Simulation summary

## cubic Co₅Al₃ (space group Im3̄m, cubic)
DFT-HSE06 results
net magnetization: 0.93 μB/atom

## orthorhombic BeZn₄Se₃Te₂ (space group Imm2, orthorhombic), -1.5% uniaxial strain along [010], other dimensions held
DFT-HSE06 results
theoretical minimum direct band gap: 2.350 eV

## tetragonal ordered AlP₀.₂₅Sb₀.₇₅ (space group P4̄m2, tetragonal)
HSE12s results
theoretical minimum direct band gap: 1.394 eV

## triclinic ScBi₂SbS₆ (space group P1, triclinic), +2.4% uniaxial strain along [001]
DFT-PBEsol results
minimum optical phonon frequency ω_min at the Γ point (imaginary modes negative): 37.92 cm-1
mean electronic dielectric constant ε∞: 11.15
polarization-averaged long-wavelength refractive index: 3.339

## hexagonal NaAlAsH (space group P6₃mc, hexagonal)
DFT (LDA) results
theoretical minimum direct band gap: 2.288 eV

## Hg3PI3 (space group Pm)
PBEsol+D3(BJ) results
electron band mass: 0.11 m_0

## trigonal SnCdZnO₃ (space group P3̄m1, trigonal)
vdW-DF2 results
E_f: -1.20 eV per atom

## ZnSiN2 (space group I-42d)
PET-MAD-S 1.6 (machine-learned potential) results
mean atomic volume: 10.2 Å3/atom